Computed values

When the gas-phase protolysis Si(CH3)3(N(CH3)2) + HCl → SiCl(CH3)3 + HN(CH3)2 is calculated with ωB97X-D3(BJ), the entropy of reaction at 298 K and 1 bar is 15.4 J/(mol K) and the ΔZPE of reaction is 12.9 kJ mol⁻¹.
When Nb [Im3̄m, no. 229] (in shear on (110) along [1-11], other stresses relaxed) is calculated with RPBE (remark: not checked against measurements), the engineering shear strain γm corresponding to the stress maximum is 21 %.
We ran rev-vdW-DF2//r²SCAN+rVV10 on the removal of one surface atom as NiI2(g) on initially bare NiAl(110), after adsorbing 13.0 I per nm² (0.92 nm² cell) (remark: not checked against measurements; a rebuilt layer, which a real surface needn't reach; an upper bound) and found that its removal energy at the easiest site found, with any ligands taken from the surface is 1.22 eV.
We ran r²SCAN+rVV10 on tetrakis(dimethylamido)hafnium adsorbed on a full inhibitor layer of acetic acid (bound by AcOH → C2H3O2* + ½ H2; 6.7 per nm²) on bare Cu(111) slab (1.48 nm² cell) (remark: not checked against measurements) and found that its molecular ΔE_ads (negative for binding) is -0.58 eV.
When a C atom (in C3H9AlNO; bonded to 3 H and C; one of 2 alike) of the adsorbed product of the step N-AlMe(OiPr)* + NH3 → N-Al(NH2)(OiPr)* + CH4 (earlier: AlMe2(OiPr) monomer binds at N-H and loses Me as CH4) on β-Si₃N₄(0001) surface with 6.0 NH₂ and 6.0 NH groups per nm² (coverage 0.67 per nm²) is calculated with PBEsol ΔSCF on r²SCAN+rVV10 geometries (remark: not checked against measurements; the product may have lower forms), the C 1s ΔBE relative to C bound to 3 H and C in gas-phase DMAI is -1.55 eV.
We ran rev-vdW-DF2 with HSE06 band edges on a Ti-on-Hf substitution in o-HfO₂ [Pca2₁, no. 29] (with the pure elements as reservoirs) (remark: not checked against measurements) and found that its defect formation energy with EF halfway between the VBM and CBM is 1.73 eV and its ground-state defect charge for EF − EV = Eg/2 is 0.00 e.
When Si-H bond cleavage in Si(GeH₃)₃-H (SiGe cluster model) by aqueous HF₂⁻ (3 further explicit waters, etchant at 1 mol/L, associative path) is calculated with ωB97M-V/SMD//B3LYP-D4 (remark: this method missed its lab check), the Gibbs free energy of the reactant complex relative to the separated reactants at 25 °C is 28.4 kJ mol⁻¹, the ΔG_TS1 vs. isolated reactants (Si–F bond making plus 2 H transfers, T = 25 °C) is 71.0 kJ mol⁻¹, the free energy of the adduct intermediate relative to the isolated reactants at 25 °C is 59.7 kJ mol⁻¹, the ΔG‡ of TS2 (Si–H scission with H transfer, 25 °C) measured from the separated reactants is 89.8 kJ mol⁻¹ and the relative Gibbs energy of the post-reaction complex (25 °C, separated reactants as zero) is -37.4 kJ mol⁻¹.
We ran r2SCAN on a substitutional Mn atom in Al [Fm3̄m, no. 225] (108-site supercell) and found that its local magnetic moment on Mn is 3.26 Bohr magnetons.